{"formula": "Co at the Σ5 (210)[001] symmetric tilt grain boundary in fcc Ir", "case": "substituting on the most compressed Ir site, one solute atom per 0.83 nm²", "xc": "DFT (r2SCAN)", "remark": "this method missed its lab check", "segregation energy from a substitutional site in bulk Ir (negative if bound) [eV]": -0.11}